At the GGA-PBEsol level, NbRh (space group P4/mmm) shows an electronic density of states near the Fermi level (within about 0.2 eV) of 0.806 states/eV per atom, a mean magnitude of the group velocity on the Fermi surface of 6.207 10⁵ m/s, a G_VRH of 90.20 GPa, an E_Hill of 241.0 GPa, a C11 of 399.0 GPa and a C12 of 135.3 GPa.

According to PET-OMAD-S (machine-learned potential), In2GaAlSb4 (space group P-42m) has an average volume per atom of 31.6 A^3/atom.